Computed values

At the LDA level, the (111) facet of WFe3 (Pm-3m) (6.2 Å film) (remark: doubtful) shows a work function Φ of 5.4 eV. According to r²SCAN, a neutral Sc-on-Ru antisite (site 2 of 3) in Sc6Ru5Ge (Immm) (24-atom cell) has an average outward breathing displacement of the defect's nearest neighbours of 0.135 Å and a largest displacement magnitude among host-lattice atoms of 0.166 Å.